CoSi₂(111) with Si–Co–Si trilayer termination and 8.2 O atoms nm⁻² adsorbed on the initially clean surface, reaction O(g) → O(surface), 1.10 nm² cell by RPBE//r2SCAN+rVV10 (remark: not checked against measurements; a rebuilt layer, which a real surface needn't reach) → mean energy of reaction for building up this coverage from zero -6.12 eV
α-cristobalite SiO₂(101) surface with 2.4 OSi(CH3)3 and 2.4 OH groups per nm², C atom (in a molecule with no bond to the surface; bonded to 2 H and 2 C) of intact adsorbed EtCOOH, coverage 0.61 per nm² by r2SCAN on r2SCAN+rVV10 geometries (remark: one of several forms of this termination; at best metastable, as a reacted form is lower) → initial-state Bader charge of C (no core hole) 0.03 e, net Bader charge of the core-ionized carbon atom, core-hole charge included -1.09 e, ΔN_Bader of the adsorbate (core-hole state minus ground state, overestimates charge transfer) 0.08
a-In-Ga-O (cation ratio In:Ga = 3:1), O atom (neighbours Ga at 1.87 Å (which has 4 O), Ga at 1.92 Å (4 O), In at 2.33 Å (6 O), In at 2.34 Å (5 O); 2.58 Å from the defect) at an O vacancy (charge +2; the missing O was bonded to 2 In and 2 Ga; nearest metals Ga at 2.2 Å, Ga at 2.3 Å, In at 2.3 Å, In at 2.4 Å and Ga at 3.6 Å) by HSE06 ΔSCF on r2SCAN geometries (remark: not checked against measurements; a learned potential made the glass; without the cell's charged background, about 0.2 eV higher per unit of positive charge) → O 1s chemical shift in binding energy, referenced to the average of all O sites in the defect-free film 0.95 eV
clean wurtzite ZnO(10-10), C atom (in C2H5S; bonded to 3 H and C) of reacted EtSH (split into C2H5S (on Zn) and H (on O)), coverage 0.75 per nm² by r2SCAN on r2SCAN+rVV10 geometries (remark: other products may be lower) → initial-state Bader charge of C (no core hole) -0.01 e, net Bader charge of the core-ionized carbon atom, core-hole charge included -1.11 e, ΔN_Bader of the adsorbate (core-hole state minus ground state, overestimates charge transfer) 0.17
gas-phase silylation Ni(tmeda)Cl2 + SiH2Cl2 → Ni(SiHCl2)(tmeda)Cl + HCl, tmeda: tetramethylethylenediamine by transition-state theory with Eckart tunneling on PBE0-D3(BJ)//ωB97X-D3(BJ) (ωB97X-V for some structures) (remark: not checked against measurements; needs a change of spin, so may be far slower) → triplet-channel log₁₀[k_∞(100 °C)/(cm³ molecule⁻¹ s⁻¹)] -30.8, triplet-channel log₁₀[k_∞(200 °C)/(cm³ molecule⁻¹ s⁻¹)] -27.5, triplet-channel log₁₀[k_∞(300 °C)/(cm³ molecule⁻¹ s⁻¹)] -25.4, triplet-channel log₁₀[k_∞(400 °C)/(cm³ molecule⁻¹ s⁻¹)] -23.9
a-In-Zn-O (cation ratio In:Zn = 1:5), Zn atom (bonded to 4 O; 2.81 Å from the defect) at an O vacancy holding one H (charge +1; as H on metal; the missing O was bonded to 2 In and 2 Zn; nearest metals Zn at 2.0 Å, In at 2.2 Å, Zn at 2.3 Å, In at 2.4 Å and In at 2.8 Å) by LAK on r2SCAN geometries (remark: such values missed their lab check; a learned potential made the glass) → ⁶⁷Zn quadrupole coupling C_Q (eQV_zz/h) -19.5 MHz
C (Fd-3m, cubic), Mg_C–N_C, in its lowest form at each charge by r2SCAN → trap level E_t − E_v (0/−1) 1.74 eV, d(E_T − E_V)/dp, 0/-1 level 1 meV/GPa, d(E_C − E_T)/dp, 0/-1 level 4 meV/GPa
θ-Al₂O₃ (C2/m, monoclinic), F_O–Hf_Al, charge -1, spin 1/2, on the O site with 3 Al at a mean 1.83 Å and the Al site with 6 O at a mean 1.93 Å, about C1 symmetry, nucleus: F with 2 Al at 1.88 to 1.93 Å and 1 Hf at 2.20 Å, part of the defect, 2.2 Å from the atom with the most spin by PBEsol on HSE06 geometries (remark: in a test radical the isotropic part was over 25% off the all-electron value) → ¹⁹F isotropic hyperfine interaction A_iso 17.1 MHz, anisotropic hf coupling A_aniso of ¹⁹F (A∥ = A_iso + 2A_aniso) 36.8 MHz
bare monoclinic HfO2(001), surface Hf atom (bonded to 6 O, and to Cl of the adsorbate; 1.1 Å below the adsorbate-free surface's top heavy atom) beside intact adsorbed TiCl4, coverage 0.95 per nm² by PBEsol ΔSCF on r2SCAN+rVV10 geometries (remark: its lab check passed, but had no case like this; the surface is metastable, as it has a lower form; its calibration, in a metal, may not carry over; at best metastable, as a reacted form is lower; less sure for a transition metal in a compound) → Hf 4f7/2 binding energy (referenced to the vacuum level of the adsorbate-free surface, calibrated to one measured line) 22.16 eV
GaN, Fe_Ga–P_N, charge 0, spin 5/2, about C3v symmetry, nucleus: Ga with 4 N at 1.96 to 1.97 Å, 5.54 Å from the atom with the most spin by HSE06 → C_Q(⁶⁹Ga) 5.34 MHz, EFG asymmetry (V_xx − V_yy)/V_zz 0.00, site spin magnetisation (Voronoi-cell integration) 0.003 electrons, net s-electron spin within the atom's projector augmented-wave sphere -0.001 electrons, l = 1 component of the spin population in the atom's PAW sphere -0.001 electrons
vapor-phase oxidative addition (OA) step Co(CO)₃ + CH₃OH → CoH(CH₃O)(CO)₃ by transition-state theory with Eckart tunneling on ωB97M-V//ωB97X-D3(BJ) (remark: this method missed its lab check on rates; may be far slower at low pressure) → high-pressure-limit log₁₀(reaction efficiency per collision) at 100 °C -17.7, high-pressure-limit log₁₀(reaction efficiency per collision) at 200 °C -15.0, high-pressure-limit log₁₀(reaction efficiency per collision) at 300 °C -13.1, high-pressure-limit log₁₀(reaction efficiency per collision) at 400 °C -11.8
c-In₂O₃, B_O, charge +5, B relaxed off the site, like an interstitial beside a vacancy, no free-carrier scattering by r2SCAN + T-matrix and Boltzmann transport (remark: this method missed its lab check on dopants that give free carriers; the defect's scattering is probably a little low) → κ_L at 300 K with 1 × 10¹⁷ defects/cm³ 13.4 W/m-K, phonon thermal conductivity at 300 K and a defect density of 1 × 10¹⁸ cm⁻³ 13.3 W/m-K, lattice thermal conductivity κ_l (300 K, 1e19 defects/cm³) 12.4 W/m-K, lattice thermal conductivity at 300 K for a defect concentration of 1 × 10²⁰ cm⁻³ 8.61 W/m-K